When SiOH* dissociation to OH* + Si* at the Si-terminated Mo3Si(110) surface is calculated with r2SCAN+rVV10//rev-vdW-DF2 (remark: the same calculation in rev-vdW-DF2 missed its lab check), the E_TS − E_IS, with the adsorbed reactant as initial state is 0.55 eV.